supported Al_5 cluster on a single layer of MoTe2, lowest flat-lying form; r2SCAN+rVV10; closest Al···Al contact within the cluster: 2.59 Å; nearest-neighbor distance to a surface Te atom: 2.74 Å; Bader charge transfer from the cluster to the support (positive when the cluster loses electrons): 1.09 e; net Hirshfeld spin moment of the cluster: 0.4 μ_B; adhesion energy from a single-point free-cluster reference at the supported geometry (positive if bound): 1.93 eV
oxygen vacancy in amorphous indium–antimony oxide (In:Sb atomic ratio 5:1); HSE06 (relaxed in HSE06) (remark: a learned potential made the glass; not checked against measurements); SD over sites of the lowest one-hop vacancy diffusion barrier, charge state +2: 0.23 eV
interstitial H near the interface of HfO2 on GaN(0001), 0.1 Å into the GaN from interface 2, the N face, (000-1), of GaN against HfO2, bonded to 1 N at charge +1, bonded to 2 Hf at charge -1; hybrid DFT (HSE06) (remark: one site in one model; shallow levels aren't counted); most stable defect charge state with the Fermi energy at the valence-band maximum of GaN: 1 e; stable charge state for the Fermi level at the GaN conduction band minimum: -1 e
elementary step SiClN(CH3)2* → N(CH3)2* + SiCl* over Mo/Si-terminated MoSi2(110) (tetragonal phase); RPBE//rev-vdW-DF2 (remark: not checked against measurements); Δ_rE for separately adsorbed species: 0.22 eV
a shorted capacitor of polar (Pca21) ZrO2 (111) between V(111) electrodes, 6 cation planes thick, bcc V strained to fit the film, abrupt single-domain model, polarization counted from cubic fluorite, at the interface that the polarization points toward; r2SCAN+rVV10 (remark: not checked against measurements; an electrode reconstructed); film–electrode spacing, measured from the outermost cations to the first electrode plane: 2.31 Å; rumpling of the electrode's first atomic plane: 0.37 Å; QTAIM charge per unit area on the closer half of the electrode: 1.51 e/nm²; mean Bader charge q_Bader of the film's outermost O: -1.37 e; greatest out-of-plane protrusion of the film's O atoms past its interfacial cation layer: 1.08 Å
a-InGaZnO (In:Ga:Zn = 1:4:1), H atom (neighbours Ga at 1.66 Å (which has 5 O), Zn at 1.86 Å (5 O); nearest O at 2.46 and 2.52 Å) at an O vacancy holding two H (charge 0; as two H on metals; the missing O was bonded to 3 Ga and 1 Zn; nearest metals Ga at 1.7 Å, Ga at 2.0 Å, Ga at 2.4 Å, Zn at 2.7 Å and Ga at 3.5 Å); DFT (r2SCAN) (remark: such values missed their lab check, which had only other elements; a learned potential made the glass); quadrupolar coupling C_Q(²H): 0.044 MHz; asymmetry parameter η of the electric field gradient tensor: 0.71
Co(0001) + 6.3 Cl/nm² (adsorbed on the bare surface), 0.63 nm² cell; RPBE//r2SCAN+rVV10 (remark: r2SCAN+rVV10 missed its lab check on level shifts); Φ: 4.97 eV; ΔΦ relative to the unmodified surface: 0.14 eV
the gas-phase protolysis Ni(CH2CHCH2)Cp + CH3C(O)OH → Ni(CH3C(O)O)Cp + CH3CHCH2; ωB97M-V//ωB97X-D3(BJ) (remark: this method missed its lab check on activation energies); ΔH‡ (298 K, triplet path, vs. separated reactants): 28.9 kJ mol⁻¹